Computed values

gaseous VFCl3 by PBE0-D3(BJ) => V-L bond length (L bound through F) 1.708 Å, V-L bond length (L bound through Cl) 2.127 Å, q(V) of the central atom, IAO 1.33 e, QTAIM atomic charge q(V) at the central atom 2.01 e